When Cu2Ge4SbAs5 [Cm, No. 8] is calculated with r²SCAN, the mean distance from As to its 4 nearest neighbours is 2.447 Å and the mean distance from Sb to its 4 nearest neighbours is 2.552 Å.

When Ga3AlSb3As [Pm, No. 6] is calculated with r²SCAN, the mean distance from As to its 4 nearest neighbours is 2.515 Å and the mean distance from Sb to its 4 nearest neighbours is 2.647 Å.

We ran r²SCAN on Ga3AlSb2As2 [Pm, No. 6] and found that its mean distance from As to its 4 nearest neighbours is 2.481 Å and its mean distance from Sb to its 4 nearest neighbours is 2.639 Å.

When In6PSb2As3 [C2] is calculated with r²SCAN, the mean distance from As to its 4 nearest neighbours is 2.658 Å and the mean distance from Sb to its 4 nearest neighbours is 2.801 Å.